{"compound": "alpha-berlinite (aluminium phosphate)", "system": "(0001) plane strained biaxially by -1%", "method": "PBE", "strain normal to the (0001) plane [%]": 0.304}
{"compound": "GeSi2", "space_group": "P-3m1", "system": "(0001) plane strained biaxially by -2.4%", "method": "PBEsol", "strain normal to the (0001) plane [%]": 1.107}
{"compound": "51R-SiC", "space_group": "R3m", "system": "+4.5% biaxial strain in the (0001) plane", "method": "PBE", "strain normal to the (0001) plane [%]": -0.766}
{"compound": "Sc4InN5", "space_group": "R-3m", "system": "+3% biaxial strain in the (0001) plane", "method": "r²SCAN", "strain normal to the (0001) plane [%]": -1.347}